## Cl-covered Rh(111) at a coverage of 16.1 Cl atoms/nm², starting from the clean surface, surface area of 0.75 nm² per cell
r²SCAN+rVV10 results
remark: a rebuilt layer, which a real surface needn't reach; from a provisional projection; r2SCAN+rVV10's magnetism here may be an artefact
average Cl–Rh ICOHP of added Cl bonded to 2 Rh: -2.55 eV
ICOBI bond index of the Cl–Rh bonds, averaged over added Cl with Rh coordination number 2: 0.40